SrSb$_2$O$_4$ (C2/m), carriers: electrons by hybrid DFT (HSE06) → effective mass m* of electrons along the axis of smallest mass from the HSE06 hybrid functional 0.76 m_0, maximum eigenvalue of the electron effective mass tensor at the HSE06 level 6.61 m_0, assured HSE06 electron DOS effective mass 2.02 m_0, HSE06 Fermi surface complexity factor for electrons 2.4, assured N$_v$*K* for electrons (HSE06) 2.4, smallest HSE06 direct gap between the first and second conduction bands near the band edge 0.04 eV
ZrTaN3 (Pnma), carriers: electrons by hybrid DFT (HSE06) → effective mass m* of electrons along the axis of smallest mass from the HSE06 hybrid functional 0.63 m_0, maximum eigenvalue of the electron effective mass tensor at the HSE06 level 1.22 m_0, assured HSE06 electron DOS effective mass 1.02 m_0, HSE06 Fermi surface complexity factor for electrons 1.5, assured N$_v$*K* for electrons (HSE06) 1.5, smallest HSE06 direct gap between the first and second conduction bands near the band edge 0.81 eV